First-principles data

We ran HSE06 on the Te_S defect (next to 2 Nb and 1 Ta) in a sheet of HfTaNb₂S₈ (1-in-24 replacement) (remark: doubtful) and found that its vacuum work function is 5.51 eV. When a (101)-oriented surface of MgHf₂Ir₃ (P4/mmm, tetragonal) (film 9.0 angstroms in thickness) is calculated with MS0, the vacuum work function is 3.70 eV. When a (101̄0)-oriented surface of Os₂B₃ (P6₃/mmc, hexagonal) (film 5.1 angstroms in thickness) is calculated with r2SCAN+SOC, the vacuum work function is 5.20 eV. When a (110)-oriented surface of Sr₂CaAu (Pnma, orthorhombic) (film 9.4 angstroms in thickness) is calculated with HSE06, the vacuum work function is 2.63 eV. When a sheet of YInSe3 (P3m1) (2 layers) is calculated with LDA (remark: doubtful), the vacuum work function is 6.89 eV. When a (112̄0)-oriented surface of CoPt₂Ni₂Si₄ (P3m1, trigonal) (film 7.8 angstroms in thickness) is calculated with BEEF-vdW, the vacuum work function is 5.13 eV. When a (100)-oriented surface of SrAg₂GaSi (I4mm, tetragonal) (film 8.9 angstroms in thickness) is calculated with r²SCAN, the vacuum work function is 3.45 eV. When a (100)-oriented surface of CaRhIrSn₂ (P4/nmm, tetragonal) (film 6.6 angstroms in thickness) is calculated with PBEsol, the vacuum work function is 4.03 eV.